DFT results

Compound	Symmetry	System	Method	Remark	Result
ordered Ga<sub>0.25</sub>Al<sub>0.75</sub>As<sub>0.75</sub>Sb<sub>0.25</sub>	Cm, no. 8	[001], [010] shear strain component = +3%	PET-OMAD-S (machine-learned potential)	-	E(ε) − E(0) 2.459 meV atom⁻¹; shear stress 1.100 GPa
Ag4CuInSn2	Pm	-3% biaxial strain in the (010) plane	DFT (PBEsol)	doubtful	E(ε) − E(0) 9.991 meV atom⁻¹
Ga<sub>3</sub>ScMg<sub>2</sub>O<sub>8</sub>	Cm, no. 8	ε<sub>biax</sub> = +1.5% in the (001) plane	MACE-MPA-0+D3(BJ) (machine-learned potential)	-	E(ε) − E(0) 3.113 meV atom⁻¹; half-trace of the in-plane stress tensor (compression negative) 2.944 GPa
NiTi<sub>2</sub>	Fd-3m, no. 227	uniaxial strain ∥ [001]: -1.2%	MEAM (force field)	-	E(ε) − E(0) 0.849 meV atom⁻¹; tension-positive uniaxial stress -1.496 GPa
ordered Ge<sub>0.625</sub>Si<sub>0.375</sub>	P3m1, no. 156	ε<sub>biax</sub> = +2.4% in the (0001) plane	GFN1-xTB (tight binding)	-	E(ε) − E(0) 12.38 meV atom⁻¹; half-trace of the in-plane stress tensor (compression negative) 3.366 GPa
ordered CdS<sub>0.6</sub>Se<sub>0.4</sub>	R3m, no. 160	+1.5% axial strain along [0001] at fixed cross-section	PET-MAD-S 1.6 (machine-learned potential)	-	E(ε) − E(0) 1.604 meV atom⁻¹; tension-positive uniaxial stress 1.276 GPa
ordered BaZr<sub>0.5</sub>Ti<sub>0.5</sub>O<sub>3</sub>	Fm-3m, no. 225	ε<sub>biax</sub> = +2% in the (001) plane	DFT (PBEsol)	-	E(ε) − E(0) 11.29 meV atom⁻¹; half-trace of the in-plane stress tensor (compression negative) 6.417 GPa
anatase TiO2	I41/amd	+2% biaxial strain in the (001) plane	PET-MAD-S 1.6 (machine-learned potential)	-	E(ε) − E(0) 8.056 meV atom⁻¹; half-trace of the in-plane stress tensor (compression negative) 5.653 GPa
NiPt<sub>2</sub>Fe	P4/mmm, no. 123	uniaxial strain ∥ [001]: -1.2%	EAM (force field)	-	E(ε) − E(0) 0.270 meV atom⁻¹; tension-positive uniaxial stress -0.540 GPa
ZnCd<sub>5</sub>SSe<sub>5</sub>	Pm, no. 6	uniaxial strain ∥ [010]: +2.4%	RPBE	-	E(ε) − E(0) 2.101 meV atom⁻¹; tension-positive uniaxial stress 0.958 GPa
nickel titanate (NiTiO<sub>3</sub>)	R3c, no. 161	ε<sub>biax</sub> = +2% in the (0001) plane	rigid-ion Morse (force field)	-	E(ε) − E(0) 9.868 meV atom⁻¹; half-trace of the in-plane stress tensor (compression negative) 7.579 GPa
ordered InP<sub>0.4</sub>As<sub>0.4</sub>Sb<sub>0.2</sub>	Imm2, no. 44	ε<sub>biax</sub> = +1.5% in the (001) plane	DFT-LDA	-	E(ε) − E(0) 2.993 meV atom⁻¹; half-trace of the in-plane stress tensor (compression negative) 1.144 GPa
ordered Ge<sub>0.5</sub>Si<sub>0.5</sub>O<sub>2</sub>	P321, no. 150	uniaxial strain ∥ [0001]: +2%	DFT (PBEsol)	-	E(ε) − E(0) 3.599 meV atom⁻¹; tension-positive uniaxial stress 3.512 GPa
rock salt indium nitride	Fm-3m, no. 225	[110], [001] shear strain component = +1.5%	PET-OMat-S (machine-learned potential)	-	E(ε) − E(0) 1.124 meV atom⁻¹; shear stress 1.792 GPa
TiSn2S5Se	P3m1	+0.75% uniaxial strain along [0001]	DFT-LDA	-	E(ε) − E(0) 0.123 meV atom⁻¹; tension-positive uniaxial stress 0.229 GPa
tetragonal zirconia	-	ε<sub>biax</sub> = -3.6% in the (001) plane	CHGNet 0.3.0 (machine-learned potential)	-	E(ε) − E(0) 41.18 meV atom⁻¹; half-trace of the in-plane stress tensor (compression negative) -16.67 GPa
niobium phosphide (NbP)	I4<sub>1</sub>md, no. 109	biaxially strained by +2% in the (001) plane, cell otherwise fixed	MACE-MPA-0 (machine-learned potential)	-	E(ε) − E(0) 17.75 meV atom⁻¹; half-trace of the in-plane stress tensor (compression negative) 8.515 GPa
GeBi<sub>2</sub>Te<sub>4</sub>	-	2D sheet, -0.5% in-plane uniaxial strain perpendicular to the shortest lattice vector	DFT (PBE)	-	E(ε) − E(0) 0.149 meV atom⁻¹; uniaxial stress as force per unit width (positive for tension) -0.354 N/m
NiVSi	F-43m, no. 216	ε<sub>biax</sub> = +3% in the (111) plane	MACE-MPA-0 (machine-learned potential)	-	E(ε) − E(0) 20.63 meV atom⁻¹; half-trace of the in-plane stress tensor (compression negative) 7.711 GPa
CuCoRu<sub>2</sub>	Pmmm, no. 47	ε<sub>biax</sub> = +3% in the (001) plane	MACE-MPA-0 (machine-learned potential)	-	E(ε) − E(0) 22.73 meV atom⁻¹; half-trace of the in-plane stress tensor (compression negative) 9.075 GPa
rhombohedral bismuth	-	+3% axial strain along [1-100] at fixed cross-section	MACE-MPA-0 (machine-learned potential)	-	E(ε) − E(0) 4.978 meV atom⁻¹; tension-positive uniaxial stress 1.413 GPa
cubic CsO<sub>4</sub>Cl	F-43m, no. 216	+1% axial strain along [110] at fixed cross-section	r2SCAN meta-GGA	-	E(ε) − E(0) -0.192 meV atom⁻¹; tension-positive uniaxial stress 0.224 GPa
Ta<sub>3</sub>CrV<sub>2</sub>C<sub>6</sub>	C2/m, no. 12	ε<sub>biax</sub> = +2.4% in the (100) plane	DFT (PBEsol)	doubtful	E(ε) − E(0) 22.55 meV atom⁻¹
antimony trisulfide (Sb<sub>2</sub>S<sub>3</sub>)	-	2D sheet, in-plane strain: -1%, biaxial	DFT (PBEsol)	-	E(ε) − E(0) 1.737 meV atom⁻¹; average in-plane stress σ<sub>2D</sub> (+ tensile, − compressive) -1.070 N/m